Computed values

tetragonal AuAg9In2 (P4/mmm, No. 123)
functional: DFT (PBEsol)
lattice parameter a: 4.105 angstrom
lattice parameter c: 12.37 angstrom

rhombohedral CdZnSeTe (R3m, No. 160), Zn-site Ag, substitution level 1/7
functional: DFT-LDA
lattice parameter a: 4.191 angstrom
lattice parameter c: 21.27 angstrom
⟨d⟩ from the doped site to its 4 NNs: 2.638 angstrom
relative variation of the volume per atom: -0.207 %

monoclinic In6Ga2Se5S3 (Pm, No. 6)
functional: PBE+D3(BJ)
lattice parameter a: 6.755 angstrom
b-axis length: 3.891 angstrom
lattice parameter c: 16.40 angstrom
angle β between the conventional lattice vectors a and c: 90.61 degrees

trigonal HfZrS3Se (P3m1, No. 156), Se-site P (next to 3 Hf), substitution level 1/6
functional: PBE+D3(BJ)
lattice parameter a: 3.635 angstrom
lattice parameter c: 23.03 angstrom
⟨d⟩ from the doped site to its 3 NNs: 2.552 angstrom
relative variation of the volume per atom: -1.515 %

rhombohedral Li7BiO6 (R3, No. 146), O-site F (5-fold site), substitution level 1/12
functional: DFT (PBEsol)
lattice parameter a: 5.640 angstrom
lattice parameter c: 15.53 angstrom
⟨d⟩ from the doped site to its 5 NNs: 2.084 angstrom
relative variation of the volume per atom: 3.662 %

orthorhombic Hf4NbC3N2 (Imm2, No. 44)
functional: r2SCAN meta-GGA
lattice parameter a: 3.239 angstrom
b-axis length: 4.536 angstrom
lattice parameter c: 16.13 angstrom
density: 12.20 g/cm3
mean nearest-neighbour (NN) spacing: 2.250 angstrom
closest atom–atom distance: 2.228 angstrom

Hf2SSe2Te (Pm)
functional: r2SCAN+D3(BJ)
lattice parameter a: 6.441 angstrom
b-axis length: 3.775 angstrom
lattice parameter c: 6.523 angstrom

MoOSe (P213)
functional: DFT (PBEsol)
lattice parameter a: 5.562 angstrom

alpha-Ga2O3, Ga-site Sn, substitution level 1/16
functional: DFT (PBEsol)
lattice parameter a: 5.061 angstrom
lattice parameter c: 13.58 angstrom
⟨d⟩ from the doped site to its 6 NNs: 2.098 angstrom
relative variation of the volume per atom: 3.169 %

tetragonal Ti2ZrN3 (I4/mmm, No. 139), Ti-site Nb, substitution level 1/10
functional: DFT (PBEsol)
lattice parameter a: 3.085 angstrom
lattice parameter c: 13.05 angstrom
⟨d⟩ from the doped site to its 6 NNs: 2.216 angstrom
relative variation of the volume per atom: 0.640 %

hexagonal ZnTe (P6_222, No. 180), Te-site Bi, 16.7% Bi-doped
functional: DFT (PBEsol)
lattice parameter a: 4.236 angstrom
lattice parameter c: 9.758 angstrom
⟨d⟩ from the doped site to its 4 NNs: 2.750 angstrom
relative variation of the volume per atom: 1.029 %

rhombohedral Li4Cl3Br (R-3m, No. 166)
functional: DFT (PBE)
lattice parameter a: 3.706 angstrom
lattice parameter c: 36.26 angstrom
density: 2.472 g/cm3
mean nearest-neighbour (NN) spacing: 2.607 angstrom
average distance from Br to its 6 nearest neighbors: 2.692 angstrom